Computed values

Formula & Space group & Functional & Remark & Result \\
\hline
MgGa2N2(01-11) surface & P3m1 & DFT (r2SCAN) & may be polar & surface formation energy 1.32 J/m² \\
Hf3Si & P42/n & DFT (r2SCAN) & - & shear modulus 73 GPa; Young's modulus of elasticity 186 GPa \\
Ti2O3F2 & C2/c & PBE0 & - & magnetic moment per atom 0.00 μB per atom \\
MnAlSi & I4mm & DFT (r2SCAN) & - & shear modulus 154 GPa; Young's modulus of elasticity 363 GPa \\